Calculated properties

a-Si₃N₄ with 4.3 NH₂/nm² and 4.3 NH/nm², reaction N-H* + SiMe2(NMe2)2 → N-SiMe2(NMe2)* + HNMe2 (SiMe2(NMe2)2 = bis(dimethylamino)dimethylsilane), lateral cell area: 1.16 nm²
functional: rev-vdW-DF2//r2SCAN+rVV10
remark: not checked against measurements; its edge-sharing tetrahedra may be unusually reactive; one patch of a glass that a learned potential made; the slab has a lower form
energy change of reaction from isolated reactants to adsorbed products: -0.82 eV
net reaction energy with reactants and products at infinite separation: -0.41 eV
reaction energy for desorption of the gaseous product: 0.41 eV

amorphous InGaZnO_x (In/Ga/Zn molar ratio 2/2/1), Ga atom (bonded to 4 O at 1.82 to 1.92 Å), no defects, quench #5
functional: r²SCAN
remark: such values missed their lab check; a learned potential made the glass
⁷¹Ga quadrupole coupling constant (C_Q): -19.5 MHz
EFG tensor asymmetry: 0.89

an adatom of Li on free-standing monolayer InSe
functional: rev-vdW-DF2
ground-state charge for electron chemical potential at midgap: 1 e

amorphous InGaZnO_x (In/Ga/Zn molar ratio 1/4/1), Ga atom (bonded to 5 O; 2.70 Å from the defect) at an O vacancy holding two H (charge +2; as one H on metal and a hydroxyl; the missing O was bonded to 1 In and 2 Ga; nearest metals Ga at 1.6 Å, Ga at 2.0 Å, In at 2.6 Å, Ga at 3.2 Å and Ga at 3.3 Å)
functional: HSE06 on r2SCAN geometries
remark: such values missed their lab check; a learned potential made the glass
⁷¹Ga quadrupole coupling constant (C_Q): -25.5 MHz

migration of the N atom deeper into Mo at its (110) surface, 1.8 × 10¹⁴ N atoms/cm², migration from the most favorable site no deeper than 2.15 Å to the most favorable one 2.15–4.3 Å deep
functional: BEEF-vdW + harmonic transition-state theory on rescaled rev-vdW-DF2 geometries and vibrations
lg(k/s⁻¹) at 200 °C: -2.8
lg(k/s⁻¹) at 300 °C: -0.1
lg(k/s⁻¹) at 400 °C: 1.8

otherwise adsorbate-free GaN(101̄0) surface, reaction N2H4(g) + H* → N2H3* + H2(g) (exchange with a surface group; the molecule's H atom bonds to the surface group's H atom, and the rest of the molecule stays on the surface) at a surface Ga atom, 1.32 nm² slab cell
functional: HSE06-D3(BJ)//r2SCAN+rVV10
remark: not checked against measurements
energy of adsorption before reaction, with negative values for bound states: -2.13 eV
net reaction energy including product desorption, from separated reactants to separated products: -1.11 eV
energy of reaction from isolated reactants to adsorbed products, before any product desorbs: -1.28 eV
energy cost of desorbing the gaseous product from the surface: 0.18 eV

amorphous InGaZnO_x (In/Ga/Zn molar ratio 2/1/1), random atom, defect-free
functional: r2SCAN ΔSCF
remark: not checked against measurements; a learned potential made the glass
site-averaged O 1s CLS in 3-fold indium coordination (6 sites, site BE minus mean O BE in the defect-free film): -0.40 eV
chemical shift of the O 1s binding energy with respect to its average in the defect-free film, averaged over the 5 O atoms bound to 3 In and 1 Ga: 0.23 eV
chemical shift of the O 1s binding energy with respect to its average in the defect-free film, averaged over the 7 O atoms bound to 3 In and 1 Zn: 0.02 eV
site-averaged O 1s CLS in 4-fold indium coordination (6 sites, site BE minus mean O BE in the defect-free film): -0.21 eV
chemical shift of the O 1s binding energy with respect to its average in the defect-free film, averaged over the 6 O atoms bound to 1 In and 2 Ga: 0.28 eV
O 1s core-level shift (CLS) averaged over the 4 sites with 1 In, 1 Ga and 1 Zn as bonded neighbours, referenced to the mean O binding energy in the defect-free film: -0.03 eV

Mg-substituted wurtzite ZnO (33.3% cation-site substitution), (0001) film, -3% biaxial strain, one Zn₃₂Mg₁₆O₄₈ SQS
functional: r2SCAN+rVV10
mean Zn charge state from Bader partitioning, positive for electron loss: 1.27 e
mean Mg charge state from Bader partitioning, positive for electron loss: 1.73 e
mean O charge state from Bader partitioning, positive for electron loss: -1.43 e